DFT results

* Ti$_5$Ta$_2$Nb (space group Fmm2), Ta$_{Nb}^{0}$, 32-atom simulation cell: DFT (r2SCAN) average outward displacement of the defect's nearest neighbors -0.005 angstrom, greatest distance moved by any host atom 0.027 angstrom